Computed values

Hg4I in C2/m | r²SCAN+rVV10 | electrons per atom (filled shells, Hg 5d) 10 | band centre from the Fermi level (filled shells, Hg 5d) -6.71 eV | electrons per atom (filled shells, I 5p) 5.6 | band centre from the Fermi level (filled shells, I 5p) -2.39 eV
Ag2MnSnTe4 in I-42m | r²SCAN+rVV10 | electrons per atom (filled shells, Ag 4d) 9.9 | band centre from the valence band top (filled shells, Ag 4d) -3.96 eV | electrons per atom (filled shells, Mn 3d) 5.4 | band centre from the valence band top (filled shells, Mn 3d) -3.41 eV | electrons per atom (filled shells, Sn 5s) 1.4 | band centre from the valence band top (filled shells, Sn 5s) -8.22 eV
monoclinic lanthanum oxyorthosilicate | DFT-r2SCAN | electrons per atom (filled shells, O 2p) 4.9 | band centre from the valence band top (filled shells, O 2p) -1.77 eV
Sc3RuAl3Ge2 in P-62m | DFT-r2SCAN | electrons per atom (filled shells, Sc 3d) 1.8 | band centre from the Fermi level (filled shells, Sc 3d) -2.15 eV | electrons per atom (filled shells, Ru 4d) 7.6 | band centre from the Fermi level (filled shells, Ru 4d) -2.22 eV | electrons per atom (filled shells, Al 3p) 2.2 | band centre from the Fermi level (filled shells, Al 3p) -3.56 eV